Calculated properties

We ran DFT-r2SCAN on OsReVGe [F4̄3m] and found that its density ρ is 15.10 g cm⁻³, its cohesive energy Ec is 6.18 eV atom⁻¹ and its electronic density of states at the Fermi level N(EF) is 0.277 per eV per atom.
We ran DFT-r2SCAN on AgLa₂O₄ [P2₁/c] (remark: the magnetic order is undecided) and found that its total magnetic moment per atom is 0.1 μB per atom.
We ran DFT-r2SCAN on Sc2RhIr11Sn2B2 [Cm] and found that its volume is 14 Å³/atom.
We ran DFT-r2SCAN on RuFeP [Pnma] and found that its density ρ is 8.00 g cm⁻³, its cohesive energy Ec is 5.20 eV atom⁻¹ and its electronic density of states at the Fermi level N(EF) is 0.194 per eV per atom.